When Rh4MgLa2P3 (P-4m2) is calculated with DFT (r2SCAN), the worst-axis resistivity scaling figure of merit ρ_0 × λ is 35.3 ×10⁻¹⁶ Ω m².